Relaxed structures from a DFT study of Si3N4 (P31c); α-Si3N4-type structure, in shear on (0001) along [-12-10]

They can include metastable forms, forms that only their symmetry keeps from distorting, and reference structures, such as a clean host or a free molecule. Many lattices were held, and may come from another functional.

The crystal (Si3N4), relaxed in r2SCAN with the lattice free:
{"group": "P31c", "cell": {"a": 7.75, "c": 5.617}, "sites": [["N", "2a", 0, 0, 0.4507], ["N", "2b", "1/3", "2/3", 0.6022], ["N", "6c", 0.0034, 0.6852, 0.6964], ["N", "6c", 0.0455, 0.3902, 0.9305], ["Si", "6c", 0.082, 0.5125, 0.6578], ["Si", "6c", 0.0863, 0.8328, 0.95]]}

The crystal (Si3N4), relaxed in r2SCAN with its shear strain held at 1.4% and its other strains free:
{"group": "Cc", "cell": {"a": 7.755, "b": 13.414, "c": 5.617, "beta": 90.8}, "sites": [["N", "4a", 0.0002, 0, 0.9507], ["N", "4a", 0.1328, 0.4775, 0.4316], ["N", "4a", 0.1493, 0.195, 0.4299], ["N", "4a", 0.2183, 0.1725, 0.93], ["N", "4a", 0.3167, 0.0018, 0.6968], ["N", "4a", 0.3393, 0.3428, 0.1962], ["N", "4a", 0.3439, 0.3409, 0.6963], ["N", "4a", 0.4994, 0.1666, 0.6022], ["Si", "4a", 0.0284, 0.4591, 0.1578], ["Si", "4a", 0.1741, 0.2561, 0.1572], ["Si", "4a", 0.2104, 0.0432, 0.949], ["Si", "4a", 0.2975, 0.2152, 0.6583], ["Si", "4a", 0.3303, 0.4165, 0.4501], ["Si", "4a", 0.4595, 0.3732, 0.9509]]}

The crystal (Si3N4), relaxed in r2SCAN with its shear strain held at 3.5% and its other strains free:
{"group": "Cc", "cell": {"a": 7.761, "b": 13.402, "c": 5.619, "beta": 92.01}, "sites": [["N", "4a", 0.0005, 0, 0.9508], ["N", "4a", 0.1331, 0.478, 0.433], ["N", "4a", 0.1489, 0.1947, 0.4289], ["N", "4a", 0.2189, 0.1726, 0.9293], ["N", "4a", 0.3169, 0.002, 0.6973], ["N", "4a", 0.3395, 0.343, 0.1961], ["N", "4a", 0.3431, 0.3408, 0.696], ["N", "4a", 0.4988, 0.1667, 0.6022], ["Si", "4a", 0.0282, 0.4593, 0.1577], ["Si", "4a", 0.174, 0.2559, 0.1565], ["Si", "4a", 0.2105, 0.0432, 0.9474], ["Si", "4a", 0.2979, 0.2151, 0.6591], ["Si", "4a", 0.3305, 0.4167, 0.4503], ["Si", "4a", 0.4592, 0.3731, 0.9523]]}

The crystal (Si3N4), relaxed in r2SCAN with its shear strain held at 7% and its other strains free:
{"group": "Cc", "cell": {"a": 7.768, "b": 13.392, "c": 5.624, "beta": 94.01}, "sites": [["N", "4a", 0.0007, 0, 0.451], ["N", "4a", 0.1338, 0.479, 0.435], ["N", "4a", 0.1483, 0.1939, 0.4272], ["N", "4a", 0.2199, 0.1728, 0.9282], ["N", "4a", 0.3172, 0.0025, 0.6981], ["N", "4a", 0.3401, 0.3431, 0.1962], ["N", "4a", 0.3413, 0.3406, 0.6956], ["N", "4a", 0.4979, 0.1667, 0.6025], ["Si", "4a", 0.0279, 0.4596, 0.1571], ["Si", "4a", 0.1741, 0.2554, 0.1553], ["Si", "4a", 0.2106, 0.0431, 0.9447], ["Si", "4a", 0.2986, 0.2148, 0.6607], ["Si", "4a", 0.3308, 0.4169, 0.4509], ["Si", "4a", 0.4587, 0.373, 0.9546]]}

The crystal (Si3N4), relaxed in r2SCAN with its shear strain held at 10.5% and its other strains free:
{"group": "Cc", "cell": {"a": 7.772, "b": 13.387, "c": 5.631, "beta": 96.01}, "sites": [["N", "4a", 0.0006, 0, 0.9511], ["N", "4a", 0.1349, 0.4802, 0.4367], ["N", "4a", 0.1477, 0.1927, 0.4252], ["N", "4a", 0.221, 0.1728, 0.9274], ["N", "4a", 0.3177, 0.003, 0.6986], ["N", "4a", 0.3387, 0.3404, 0.6952], ["N", "4a", 0.3408, 0.3431, 0.1966], ["N", "4a", 0.4973, 0.1668, 0.6033], ["Si", "4a", 0.0279, 0.4598, 0.1563], ["Si", "4a", 0.1744, 0.2547, 0.1543], ["Si", "4a", 0.2105, 0.043, 0.9419], ["Si", "4a", 0.2994, 0.2143, 0.6623], ["Si", "4a", 0.3311, 0.4169, 0.4515], ["Si", "4a", 0.458, 0.3729, 0.9567]]}

The crystal (Si3N4), relaxed in r2SCAN with its shear strain held at 14% and its other strains free:
{"group": "Cc", "cell": {"a": 7.771, "b": 13.39, "c": 5.64, "beta": 98.02}, "sites": [["N", "4a", 0.0003, 0, 0.9512], ["N", "4a", 0.1364, 0.4817, 0.4383], ["N", "4a", 0.1473, 0.1911, 0.4227], ["N", "4a", 0.2221, 0.1726, 0.9267], ["N", "4a", 0.3182, 0.0036, 0.6991], ["N", "4a", 0.3354, 0.3399, 0.6945], ["N", "4a", 0.3419, 0.3428, 0.1973], ["N", "4a", 0.497, 0.1669, 0.6044], ["Si", "4a", 0.0279, 0.46, 0.1553], ["Si", "4a", 0.1748, 0.254, 0.1535], ["Si", "4a", 0.2102, 0.0428, 0.9392], ["Si", "4a", 0.3001, 0.2137, 0.664], ["Si", "4a", 0.3313, 0.4168, 0.4523], ["Si", "4a", 0.4571, 0.3729, 0.9585]]}

The crystal (Si3N4), relaxed in r2SCAN with its shear strain held at 17.5% and its other strains free:
{"group": "Cc", "cell": {"a": 7.767, "b": 13.401, "c": 5.651, "beta": 100.02}, "sites": [["N", "4a", 0.0004, 0, 0.0488], ["N", "4a", 0.0027, 0.3329, 0.8941], ["N", "4a", 0.1568, 0.1576, 0.3016], ["N", "4a", 0.1687, 0.1607, 0.8065], ["N", "4a", 0.1812, 0.4958, 0.8], ["N", "4a", 0.2767, 0.3276, 0.574], ["N", "4a", 0.3531, 0.3109, 0.0801], ["N", "4a", 0.3618, 0.0165, 0.0603], ["Si", "4a", 0.0441, 0.1271, 0.54], ["Si", "4a", 0.1686, 0.0834, 0.0468], ["Si", "4a", 0.1991, 0.287, 0.8344], ["Si", "4a", 0.2903, 0.4574, 0.5634], ["Si", "4a", 0.3245, 0.2469, 0.3473], ["Si", "4a", 0.4721, 0.0399, 0.3459]]}

The crystal (Si3N4), relaxed in r2SCAN with its shear strain held at 21% and its other strains free:
{"group": "Cc", "cell": {"a": 7.763, "b": 13.414, "c": 5.662, "beta": 102.02}, "sites": [["N", "4a", 0.1405, 0.4855, 0.4413], ["N", "4a", 0.1465, 0.1868, 0.4169], ["N", "4a", 0.2246, 0.172, 0.9256], ["N", "4a", 0.3194, 0.0048, 0.7012], ["N", "4a", 0.3266, 0.3386, 0.6918], ["N", "4a", 0.3448, 0.3418, 0.1995], ["N", "4a", 0.4978, 0.1672, 0.6081], ["N", "4a", 0.4987, 0.5, 0.451], ["Si", "4a", 0.028, 0.4604, 0.1529], ["Si", "4a", 0.1763, 0.2522, 0.1521], ["Si", "4a", 0.209, 0.0423, 0.9343], ["Si", "4a", 0.3018, 0.2121, 0.6673], ["Si", "4a", 0.3315, 0.4163, 0.4541], ["Si", "4a", 0.4545, 0.3729, 0.9609]]}

The crystal (Si3N4), relaxed in r2SCAN with its shear strain held at 24.5% and its other strains free:
{"group": "Cc", "cell": {"a": 7.759, "b": 13.43, "c": 5.673, "beta": 104.04}, "sites": [["N", "4a", 0.0013, 0.3327, 0.889], ["N", "4a", 0.0024, 0, 0.5494], ["N", "4a", 0.1535, 0.159, 0.2988], ["N", "4a", 0.179, 0.1623, 0.8103], ["N", "4a", 0.1795, 0.4948, 0.7972], ["N", "4a", 0.2743, 0.3287, 0.5748], ["N", "4a", 0.3539, 0.3159, 0.0867], ["N", "4a", 0.3566, 0.0123, 0.0574], ["Si", "4a", 0.0473, 0.1272, 0.5383], ["Si", "4a", 0.1684, 0.0841, 0.0449], ["Si", "4a", 0.1974, 0.2891, 0.8308], ["Si", "4a", 0.2919, 0.4582, 0.5682], ["Si", "4a", 0.3228, 0.2488, 0.3485], ["Si", "4a", 0.4718, 0.0393, 0.3488]]}

The crystal (Si3N4), relaxed in r2SCAN with its shear strain held at 28% and its other strains free:
{"group": "Cc", "cell": {"a": 7.753, "b": 13.454, "c": 5.682, "beta": 106.07}, "sites": [["N", "4a", 0.0037, 0, 0.5487], ["N", "4a", 0.1518, 0.1601, 0.2969], ["N", "4a", 0.1783, 0.4946, 0.7939], ["N", "4a", 0.1847, 0.1636, 0.8132], ["N", "4a", 0.2725, 0.3293, 0.5755], ["N", "4a", 0.3531, 0.0101, 0.0561], ["N", "4a", 0.3548, 0.3188, 0.091], ["N", "4a", 0.5, 0.1671, 0.3861], ["Si", "4a", 0.0495, 0.127, 0.5376], ["Si", "4a", 0.1682, 0.0847, 0.0437], ["Si", "4a", 0.1965, 0.2904, 0.8298], ["Si", "4a", 0.293, 0.4585, 0.5696], ["Si", "4a", 0.3221, 0.2499, 0.3496], ["Si", "4a", 0.4717, 0.0387, 0.3514]]}

The crystal (Si3N4), relaxed in r2SCAN with its shear strain held at 29.75% and its other strains free:
{"group": "Cc", "cell": {"a": 7.751, "b": 13.466, "c": 5.684, "beta": 107.1}, "sites": [["N", "4a", 0.004, 0, 0.5484], ["N", "4a", 0.1508, 0.1607, 0.2961], ["N", "4a", 0.1774, 0.4945, 0.7916], ["N", "4a", 0.1882, 0.1641, 0.8146], ["N", "4a", 0.272, 0.3295, 0.5757], ["N", "4a", 0.3511, 0.009, 0.0556], ["N", "4a", 0.3552, 0.3205, 0.0932], ["N", "4a", 0.4994, 0.167, 0.3846], ["Si", "4a", 0.0507, 0.1269, 0.5374], ["Si", "4a", 0.168, 0.0851, 0.0434], ["Si", "4a", 0.196, 0.2909, 0.8291], ["Si", "4a", 0.2934, 0.4585, 0.5701], ["Si", "4a", 0.3221, 0.2503, 0.3499], ["Si", "4a", 0.4717, 0.0385, 0.3533]]}

The crystal (Si3N4), relaxed in r2SCAN with its shear strain held at 30.63% and its other strains free:
{"group": "Cc", "cell": {"a": 7.765, "b": 13.468, "c": 5.671, "beta": 107.66}, "sites": [["N", "4a", 0.0034, 0, 0.0469], ["N", "4a", 0.1506, 0.1608, 0.2959], ["N", "4a", 0.1759, 0.4951, 0.7857], ["N", "4a", 0.1898, 0.1642, 0.8159], ["N", "4a", 0.2718, 0.3294, 0.5751], ["N", "4a", 0.3497, 0.0081, 0.0587], ["N", "4a", 0.3557, 0.3212, 0.0942], ["N", "4a", 0.4998, 0.167, 0.3845], ["Si", "4a", 0.051, 0.1268, 0.5373], ["Si", "4a", 0.1681, 0.0849, 0.0441], ["Si", "4a", 0.1958, 0.2911, 0.8285], ["Si", "4a", 0.2934, 0.4582, 0.5672], ["Si", "4a", 0.3224, 0.2503, 0.3503], ["Si", "4a", 0.4726, 0.0382, 0.3585]]}

The crystal (Si3N4), relaxed in PBEsol with the lattice free:
{"group": "P31c", "cell": {"a": 7.775, "c": 5.636}, "sites": [["N", "2a", 0, 0, 0.4511], ["N", "2b", "1/3", "2/3", 0.6011], ["N", "6c", 0.0039, 0.6848, 0.6966], ["N", "6c", 0.0452, 0.3895, 0.9304], ["Si", "6c", 0.0825, 0.5117, 0.6577], ["Si", "6c", 0.0859, 0.8325, 0.9503]]}

The crystal (Si3N4), relaxed in PBEsol with its shear strain held at 1.4% and its other strains free:
{"group": "Cc", "cell": {"a": 7.78, "b": 13.457, "c": 5.636, "beta": 90.8}, "sites": [["N", "4a", 0.0002, 0, 0.9511], ["N", "4a", 0.1333, 0.4777, 0.4314], ["N", "4a", 0.1492, 0.1946, 0.4298], ["N", "4a", 0.2178, 0.1723, 0.9299], ["N", "4a", 0.3173, 0.0021, 0.697], ["N", "4a", 0.3386, 0.3426, 0.1964], ["N", "4a", 0.3439, 0.3405, 0.6965], ["N", "4a", 0.4995, 0.1666, 0.6011], ["Si", "4a", 0.0293, 0.4589, 0.1576], ["Si", "4a", 0.1733, 0.2557, 0.1571], ["Si", "4a", 0.2106, 0.043, 0.9491], ["Si", "4a", 0.2974, 0.2146, 0.6582], ["Si", "4a", 0.3305, 0.4164, 0.4504], ["Si", "4a", 0.4591, 0.3732, 0.9513]]}

The crystal (Si3N4), relaxed in PBEsol with its shear strain held at 3.5% and its other strains free:
{"group": "Cc", "cell": {"a": 7.787, "b": 13.444, "c": 5.637, "beta": 92.01}, "sites": [["N", "4a", 0.0005, 0, 0.9512], ["N", "4a", 0.1337, 0.4782, 0.4327], ["N", "4a", 0.1488, 0.1943, 0.4288], ["N", "4a", 0.2183, 0.1724, 0.9291], ["N", "4a", 0.3175, 0.0023, 0.6975], ["N", "4a", 0.3389, 0.3428, 0.1964], ["N", "4a", 0.3431, 0.3404, 0.6963], ["N", "4a", 0.4988, 0.1667, 0.6011], ["Si", "4a", 0.0291, 0.4591, 0.1573], ["Si", "4a", 0.1732, 0.2555, 0.1564], ["Si", "4a", 0.2107, 0.043, 0.9474], ["Si", "4a", 0.2978, 0.2144, 0.6591], ["Si", "4a", 0.3307, 0.4165, 0.4507], ["Si", "4a", 0.4589, 0.3731, 0.9529]]}

The crystal (Si3N4), relaxed in PBEsol with its shear strain held at 7% and its other strains free:
{"group": "Cc", "cell": {"a": 7.795, "b": 13.431, "c": 5.641, "beta": 94.01}, "sites": [["N", "4a", 0.0007, 0, 0.4515], ["N", "4a", 0.1344, 0.4792, 0.4347], ["N", "4a", 0.1482, 0.1935, 0.427], ["N", "4a", 0.2194, 0.1725, 0.9281], ["N", "4a", 0.3179, 0.0028, 0.698], ["N", "4a", 0.3395, 0.3429, 0.1965], ["N", "4a", 0.3412, 0.3403, 0.6961], ["N", "4a", 0.4979, 0.1667, 0.6014], ["Si", "4a", 0.0289, 0.4594, 0.1566], ["Si", "4a", 0.1733, 0.255, 0.1553], ["Si", "4a", 0.2107, 0.0429, 0.9445], ["Si", "4a", 0.2986, 0.2141, 0.6607], ["Si", "4a", 0.331, 0.4167, 0.4513], ["Si", "4a", 0.4584, 0.373, 0.9553]]}

The crystal (Si3N4), relaxed in PBEsol with its shear strain held at 10.5% and its other strains free:
{"group": "Cc", "cell": {"a": 7.799, "b": 13.425, "c": 5.647, "beta": 96.02}, "sites": [["N", "4a", 0.0026, 0.3331, 0.8979], ["N", "4a", 0.1597, 0.1572, 0.3029], ["N", "4a", 0.1617, 0.16, 0.8042], ["N", "4a", 0.1817, 0.4966, 0.8014], ["N", "4a", 0.2795, 0.3275, 0.5729], ["N", "4a", 0.3524, 0.3077, 0.0751], ["N", "4a", 0.3645, 0.0195, 0.0637], ["N", "4a", 0.4994, 0.5, 0.0482], ["Si", "4a", 0.0423, 0.1271, 0.5424], ["Si", "4a", 0.1688, 0.0833, 0.048], ["Si", "4a", 0.2006, 0.2863, 0.8376], ["Si", "4a", 0.2895, 0.4573, 0.5584], ["Si", "4a", 0.3263, 0.2458, 0.3457], ["Si", "4a", 0.4712, 0.0404, 0.3446]]}

The crystal (Si3N4), relaxed in PBEsol with its shear strain held at 14% and its other strains free:
{"group": "Cc", "cell": {"a": 7.799, "b": 13.425, "c": 5.656, "beta": 98.02}, "sites": [["N", "4a", 0.0003, 0, 0.9522], ["N", "4a", 0.1371, 0.4821, 0.4375], ["N", "4a", 0.1473, 0.1906, 0.4224], ["N", "4a", 0.2215, 0.1724, 0.9265], ["N", "4a", 0.3188, 0.0041, 0.6989], ["N", "4a", 0.3348, 0.3396, 0.6956], ["N", "4a", 0.3415, 0.3425, 0.198], ["N", "4a", 0.4972, 0.1671, 0.603], ["Si", "4a", 0.0288, 0.4598, 0.154], ["Si", "4a", 0.1742, 0.2535, 0.1535], ["Si", "4a", 0.2101, 0.0425, 0.9385], ["Si", "4a", 0.3002, 0.213, 0.6642], ["Si", "4a", 0.3313, 0.4166, 0.453], ["Si", "4a", 0.4568, 0.3728, 0.9598]]}

The crystal (Si3N4), relaxed in PBEsol with its shear strain held at 17.5% and its other strains free:
{"group": "Cc", "cell": {"a": 7.799, "b": 13.43, "c": 5.662, "beta": 100.03}, "sites": [["N", "4a", 0.1391, 0.4839, 0.4388], ["N", "4a", 0.1468, 0.1884, 0.4194], ["N", "4a", 0.2225, 0.1721, 0.9257], ["N", "4a", 0.3196, 0.0046, 0.6999], ["N", "4a", 0.3303, 0.339, 0.6946], ["N", "4a", 0.3429, 0.342, 0.1992], ["N", "4a", 0.4974, 0.1672, 0.6046], ["N", "4a", 0.4997, 0.5, 0.4525], ["Si", "4a", 0.0289, 0.46, 0.1526], ["Si", "4a", 0.1749, 0.2526, 0.1527], ["Si", "4a", 0.2096, 0.0422, 0.9356], ["Si", "4a", 0.3011, 0.2122, 0.6659], ["Si", "4a", 0.3315, 0.4163, 0.454], ["Si", "4a", 0.4556, 0.3728, 0.9615]]}

The crystal (Si3N4), relaxed in PBEsol with its shear strain held at 21% and its other strains free:
{"group": "Cc", "cell": {"a": 7.797, "b": 13.44, "c": 5.669, "beta": 102.05}, "sites": [["N", "4a", 0.1416, 0.4861, 0.4402], ["N", "4a", 0.1463, 0.1858, 0.4159], ["N", "4a", 0.2237, 0.1716, 0.9248], ["N", "4a", 0.3205, 0.0051, 0.7014], ["N", "4a", 0.3252, 0.3381, 0.6932], ["N", "4a", 0.3446, 0.3412, 0.2008], ["N", "4a", 0.498, 0.1673, 0.6066], ["N", "4a", 0.4989, 0.5, 0.453], ["Si", "4a", 0.029, 0.4603, 0.1508], ["Si", "4a", 0.1757, 0.2516, 0.1519], ["Si", "4a", 0.2087, 0.0417, 0.9329], ["Si", "4a", 0.302, 0.2111, 0.6673], ["Si", "4a", 0.3316, 0.4159, 0.4551], ["Si", "4a", 0.4541, 0.3728, 0.9629]]}

The crystal (Si3N4), relaxed in PBEsol with its shear strain held at 24.5% and its other strains free:
{"group": "Cc", "cell": {"a": 7.798, "b": 13.447, "c": 5.674, "beta": 104.08}, "sites": [["N", "4a", 0.001, 0.3327, 0.8909], ["N", "4a", 0.002, 0.0001, 0.5461], ["N", "4a", 0.1536, 0.1597, 0.2973], ["N", "4a", 0.1783, 0.4945, 0.7964], ["N", "4a", 0.1805, 0.1629, 0.809], ["N", "4a", 0.2752, 0.3291, 0.5759], ["N", "4a", 0.3541, 0.3171, 0.0882], ["N", "4a", 0.3553, 0.0116, 0.0585], ["Si", "4a", 0.0476, 0.1274, 0.5359], ["Si", "4a", 0.1683, 0.0845, 0.0436], ["Si", "4a", 0.197, 0.2902, 0.8311], ["Si", "4a", 0.2924, 0.4588, 0.5696], ["Si", "4a", 0.3237, 0.2495, 0.349], ["Si", "4a", 0.4709, 0.0392, 0.3514]]}

The crystal (Si3N4), relaxed in PBEsol with its shear strain held at 28% and its other strains free:
{"group": "Cc", "cell": {"a": 7.805, "b": 13.452, "c": 5.673, "beta": 106.15}, "sites": [["N", "4a", 0.0001, 0.3327, 0.1123], ["N", "4a", 0.1451, 0.1796, 0.407], ["N", "4a", 0.1487, 0.4908, 0.4422], ["N", "4a", 0.2255, 0.1701, 0.9231], ["N", "4a", 0.3131, 0.3359, 0.6886], ["N", "4a", 0.3237, 0.0055, 0.707], ["N", "4a", 0.3483, 0.3391, 0.2048], ["N", "4a", 0.4972, 0.4999, 0.9559], ["Si", "4a", 0.0292, 0.4615, 0.1451], ["Si", "4a", 0.1768, 0.2494, 0.1497], ["Si", "4a", 0.2063, 0.0404, 0.9282], ["Si", "4a", 0.3038, 0.2083, 0.6702], ["Si", "4a", 0.3319, 0.4148, 0.4577], ["Si", "4a", 0.4504, 0.3725, 0.9651]]}

The crystal (Si3N4), relaxed in PBEsol with its shear strain held at 30.63% and its other strains free:
{"group": "Cc", "cell": {"a": 7.839, "b": 13.433, "c": 5.644, "beta": 107.81}, "sites": [["N", "4a", 0.0001, 0.3329, 0.1122], ["N", "4a", 0.144, 0.1764, 0.4019], ["N", "4a", 0.1526, 0.4929, 0.4387], ["N", "4a", 0.225, 0.1695, 0.9206], ["N", "4a", 0.3081, 0.335, 0.687], ["N", "4a", 0.3276, 0.0045, 0.7158], ["N", "4a", 0.3492, 0.338, 0.2069], ["N", "4a", 0.4988, 0.4998, 0.966], ["Si", "4a", 0.0281, 0.4624, 0.1356], ["Si", "4a", 0.1756, 0.2488, 0.147], ["Si", "4a", 0.2049, 0.0397, 0.9288], ["Si", "4a", 0.3048, 0.2071, 0.6701], ["Si", "4a", 0.332, 0.4144, 0.4584], ["Si", "4a", 0.4493, 0.3722, 0.9678]]}

The crystal (Si3N4), relaxed in PBEsol with its shear strain held at 29.75% and its other strains free:
{"group": "Cc", "cell": {"a": 7.826, "b": 13.44, "c": 5.657, "beta": 107.24}, "sites": [["N", "4a", 0.0001, 0.3328, 0.1122], ["N", "4a", 0.1444, 0.1775, 0.4039], ["N", "4a", 0.1512, 0.4921, 0.4402], ["N", "4a", 0.2252, 0.1697, 0.9215], ["N", "4a", 0.3098, 0.3353, 0.6876], ["N", "4a", 0.3262, 0.005, 0.7122], ["N", "4a", 0.3488, 0.3384, 0.2061], ["N", "4a", 0.4983, 0.4999, 0.9627], ["Si", "4a", 0.0286, 0.4621, 0.1391], ["Si", "4a", 0.1761, 0.2489, 0.1482], ["Si", "4a", 0.2053, 0.04, 0.9281], ["Si", "4a", 0.3045, 0.2075, 0.6702], ["Si", "4a", 0.3319, 0.4145, 0.4581], ["Si", "4a", 0.4496, 0.3723, 0.9669]]}

The crystal (Si3N4), relaxed in RPBE with the lattice free:
{"group": "P31c", "cell": {"a": 7.845, "c": 5.686}, "sites": [["N", "2a", 0, 0, 0.4501], ["N", "2b", "1/3", "2/3", 0.6026], ["N", "6c", 0.0044, 0.6856, 0.6956], ["N", "6c", 0.0456, 0.3903, 0.9312], ["Si", "6c", 0.0826, 0.5124, 0.6585], ["Si", "6c", 0.0863, 0.8328, 0.9495]]}

The crystal (Si3N4), relaxed in RPBE with its shear strain held at 1.4% and its other strains free:
{"group": "Cc", "cell": {"a": 7.85, "b": 13.578, "c": 5.686, "beta": 90.8}, "sites": [["N", "4a", 0.0002, 0, 0.9501], ["N", "4a", 0.1326, 0.4775, 0.4323], ["N", "4a", 0.1492, 0.1951, 0.4307], ["N", "4a", 0.2184, 0.1725, 0.9308], ["N", "4a", 0.3167, 0.0023, 0.6959], ["N", "4a", 0.3385, 0.343, 0.1954], ["N", "4a", 0.3446, 0.3406, 0.6954], ["N", "4a", 0.4995, 0.1666, 0.6026], ["Si", "4a", 0.0288, 0.4589, 0.1585], ["Si", "4a", 0.1735, 0.2561, 0.158], ["Si", "4a", 0.2104, 0.0432, 0.9484], ["Si", "4a", 0.2977, 0.2149, 0.659], ["Si", "4a", 0.3303, 0.4165, 0.4496], ["Si", "4a", 0.4595, 0.3732, 0.9504]]}

The crystal (Si3N4), relaxed in RPBE with its shear strain held at 3.5% and its other strains free:
{"group": "Cc", "cell": {"a": 7.856, "b": 13.568, "c": 5.688, "beta": 92.01}, "sites": [["N", "4a", 0.0005, 0, 0.9502], ["N", "4a", 0.133, 0.4779, 0.4336], ["N", "4a", 0.1488, 0.1948, 0.4298], ["N", "4a", 0.219, 0.1726, 0.9301], ["N", "4a", 0.3169, 0.0025, 0.6964], ["N", "4a", 0.3388, 0.3432, 0.1952], ["N", "4a", 0.3439, 0.3405, 0.6952], ["N", "4a", 0.4988, 0.1667, 0.6027], ["Si", "4a", 0.0286, 0.459, 0.1584], ["Si", "4a", 0.1734, 0.2558, 0.1572], ["Si", "4a", 0.2106, 0.0432, 0.9468], ["Si", "4a", 0.2981, 0.2147, 0.6599], ["Si", "4a", 0.3305, 0.4167, 0.4498], ["Si", "4a", 0.4592, 0.3731, 0.9518]]}

The crystal (Si3N4), relaxed in RPBE with its shear strain held at 7% and its other strains free:
{"group": "Cc", "cell": {"a": 7.862, "b": 13.557, "c": 5.692, "beta": 94.01}, "sites": [["N", "4a", 0.0006, 0, 0.9503], ["N", "4a", 0.1337, 0.4789, 0.4355], ["N", "4a", 0.1482, 0.194, 0.4281], ["N", "4a", 0.2201, 0.1728, 0.9291], ["N", "4a", 0.3172, 0.003, 0.697], ["N", "4a", 0.3393, 0.3433, 0.1953], ["N", "4a", 0.3421, 0.3404, 0.6949], ["N", "4a", 0.4979, 0.1667, 0.603], ["Si", "4a", 0.0283, 0.4593, 0.1578], ["Si", "4a", 0.1735, 0.2554, 0.156], ["Si", "4a", 0.2106, 0.0432, 0.9441], ["Si", "4a", 0.2988, 0.2145, 0.6614], ["Si", "4a", 0.3307, 0.4168, 0.4503], ["Si", "4a", 0.4588, 0.373, 0.9541]]}

The crystal (Si3N4), relaxed in RPBE with its shear strain held at 10.5% and its other strains free:
{"group": "Cc", "cell": {"a": 7.864, "b": 13.555, "c": 5.7, "beta": 96.01}, "sites": [["N", "4a", 0.0005, 0, 0.9505], ["N", "4a", 0.1347, 0.4801, 0.437], ["N", "4a", 0.1477, 0.1929, 0.4261], ["N", "4a", 0.2212, 0.1728, 0.9282], ["N", "4a", 0.3176, 0.0035, 0.6976], ["N", "4a", 0.3395, 0.3401, 0.6945], ["N", "4a", 0.3401, 0.3433, 0.1958], ["N", "4a", 0.4974, 0.1669, 0.6037], ["Si", "4a", 0.0282, 0.4595, 0.1568], ["Si", "4a", 0.174, 0.2547, 0.155], ["Si", "4a", 0.2104, 0.0431, 0.9415], ["Si", "4a", 0.2996, 0.2141, 0.663], ["Si", "4a", 0.3309, 0.4169, 0.4511], ["Si", "4a", 0.4581, 0.3729, 0.9562]]}

The crystal (Si3N4), relaxed in RPBE with its shear strain held at 14% and its other strains free:
{"group": "Cc", "cell": {"a": 7.865, "b": 13.558, "c": 5.71, "beta": 98.01}, "sites": [["N", "4a", 0.0029, 0.333, 0.8954], ["N", "4a", 0.1588, 0.157, 0.3034], ["N", "4a", 0.1638, 0.1602, 0.8059], ["N", "4a", 0.1819, 0.4958, 0.802], ["N", "4a", 0.2777, 0.3273, 0.5724], ["N", "4a", 0.3527, 0.3086, 0.0762], ["N", "4a", 0.3639, 0.0184, 0.0617], ["N", "4a", 0.4998, 0.4999, 0.5493], ["Si", "4a", 0.0427, 0.1271, 0.5418], ["Si", "4a", 0.1689, 0.0832, 0.0482], ["Si", "4a", 0.1996, 0.2864, 0.8352], ["Si", "4a", 0.2899, 0.4571, 0.5614], ["Si", "4a", 0.3255, 0.246, 0.3457], ["Si", "4a", 0.4718, 0.0404, 0.3443]]}

The crystal (Si3N4), relaxed in RPBE with its shear strain held at 17.5% and its other strains free:
{"group": "Cc", "cell": {"a": 7.865, "b": 13.566, "c": 5.72, "beta": 100.02}, "sites": [["N", "4a", 0.138, 0.4833, 0.4396], ["N", "4a", 0.1469, 0.1894, 0.4213], ["N", "4a", 0.2234, 0.1724, 0.9272], ["N", "4a", 0.3187, 0.0047, 0.6987], ["N", "4a", 0.3321, 0.3392, 0.6931], ["N", "4a", 0.3426, 0.3426, 0.1976], ["N", "4a", 0.4971, 0.1671, 0.6064], ["N", "4a", 0.4996, 0.4999, 0.4504], ["Si", "4a", 0.0282, 0.4598, 0.1544], ["Si", "4a", 0.1751, 0.2533, 0.1537], ["Si", "4a", 0.2096, 0.0427, 0.9359], ["Si", "4a", 0.3012, 0.2128, 0.6666], ["Si", "4a", 0.3312, 0.4167, 0.4527], ["Si", "4a", 0.4563, 0.373, 0.9596]]}

The crystal (Si3N4), relaxed in RPBE with its shear strain held at 21% and its other strains free:
{"group": "Cc", "cell": {"a": 7.857, "b": 13.584, "c": 5.732, "beta": 102.02}, "sites": [["N", "4a", 0.1403, 0.4854, 0.441], ["N", "4a", 0.1466, 0.1871, 0.4178], ["N", "4a", 0.2246, 0.1721, 0.9264], ["N", "4a", 0.3193, 0.0052, 0.6999], ["N", "4a", 0.3273, 0.3385, 0.6918], ["N", "4a", 0.3441, 0.342, 0.199], ["N", "4a", 0.4978, 0.1672, 0.6083], ["N", "4a", 0.4986, 0.4999, 0.4507], ["Si", "4a", 0.0283, 0.4601, 0.1531], ["Si", "4a", 0.176, 0.2524, 0.1528], ["Si", "4a", 0.2089, 0.0425, 0.9335], ["Si", "4a", 0.3021, 0.2119, 0.668], ["Si", "4a", 0.3313, 0.4163, 0.4538], ["Si", "4a", 0.455, 0.373, 0.9609]]}

The crystal (Si3N4), relaxed in RPBE with its shear strain held at 24.5% and its other strains free:
{"group": "Cc", "cell": {"a": 7.854, "b": 13.602, "c": 5.742, "beta": 104.04}, "sites": [["N", "4a", 0.0014, 0.3328, 0.8887], ["N", "4a", 0.0025, 0.0001, 0.0493], ["N", "4a", 0.1541, 0.1588, 0.2993], ["N", "4a", 0.178, 0.1625, 0.8102], ["N", "4a", 0.1798, 0.4944, 0.7983], ["N", "4a", 0.2741, 0.3284, 0.5741], ["N", "4a", 0.3539, 0.3155, 0.086], ["N", "4a", 0.3568, 0.0123, 0.0577], ["Si", "4a", 0.0466, 0.127, 0.5383], ["Si", "4a", 0.1687, 0.0842, 0.045], ["Si", "4a", 0.1972, 0.2892, 0.8304], ["Si", "4a", 0.2921, 0.4578, 0.5688], ["Si", "4a", 0.3231, 0.2485, 0.348], ["Si", "4a", 0.4717, 0.0395, 0.3486]]}
